Computed values

Calculations on O-site F neighboring Hf-site La in ZrHfO4 in Pc, #7 (polar orthorhombic phase, Hf and Zr in alternate (001) planes, charge +1, spin 1/2, on the O site with 1 Hf and 2 Zr at a mean 2.11 Å, about C1 symmetry, nucleus: Zr with 7 O at 2.01 to 2.35 Å, 2.11 Å from the atom with the most spin) with DD-PBE0 on HSE06 geometries (remark: a lower, rearranged state exists) yield a ⁹¹Zr quadrupole coupling constant C_Q of -16.1 MHz and an integrated spin magnetization in the atom's Voronoi volume of -0.011 electrons. Calculations on Zr-site Ge neighboring Zr-site Hf in monoclinic ZrO2 in P21/c, #14 (charge -1, spin 1/2, about C1 symmetry, nucleus: Zr with 7 O at 2.04 to 2.28 Å, 3.65 Å from the atom with the most spin) with DD-PBE0 on HSE06 geometries (remark: this charge is never the stable one) yield a ⁹¹Zr quadrupole coupling constant C_Q of -21.5 MHz and an integrated spin magnetization in the atom's Voronoi volume of 0.011 electrons.